Q: What does GGA-PBEsol give for Zn_Ni in wolframite-type NiMoO4 (1 in 4) (remark: not the ground state)?
A: The total spin magnetic moment of the cell is 6 Bohr magnetons and the max. atomic spin moment ms is 1.480 Bohr magnetons.

Task: estimate the PET-MAD-S 1.6 (machine-learned potential) result for La3Al3Ga in Imm2 (remark: doubtful: it relaxed to a cell whose proportions differ from the given one's by over 8%).
Answer: E_f -0.54 eV atom⁻¹

Task: estimate the r2SCAN meta-GGA result for P_Pd× (4-fold site) in La2Pd4P3 in #5 (36-atom cell).
Answer: D(E) averaged from about 0.4 eV below to about 0.4 eV above EF 0.285 states/eV per atom

Task: estimate the SCAN result for Li2Mn3Te4 in #8.
Answer: max. atomic spin moment ms 4.405 Bohr magnetons

Task: estimate the DSH result for Va_H× (site 1 of 3) in LiYB4H16 in #111 (44-atom cell).
Answer: calculated occupied-unoccupied gap 4.351 eV, total spin magnetic moment of the cell 1 Bohr magnetons and max. atomic spin moment ms 0.309 Bohr magnetons

Q: What does HSE06 hybrid DFT give for Tl substituting for Cd (next to 4 Se) in Mg2Cd2Se3Te in Cm (1 in 8) (remark: doubtful: a hybrid seldom loses a moment, so this one has probably kept a false state from its start)?
A: The calculated widest band gap in the vicinity of the Fermi level is 1.380 eV, the calculated occupied-unoccupied gap is 0.000 eV, the total spin magnetic moment of the cell is 0.000 Bohr magnetons and the max. atomic spin moment ms is 0.000 Bohr magnetons.

Q: What does HSE06 hybrid DFT give for MgZn2Se2Te (010) in #8 (6.2 Å film)?
A: The EA is 3.14 eV.

Task: estimate the GGA-PBEsol result for a vanadium-on-Si substitution (site 4 of 4) in SiO2 in #5 (25% V).
Answer: total spin magnetic moment of the cell 1 Bohr magnetons and max. atomic spin moment ms 0.755 Bohr magnetons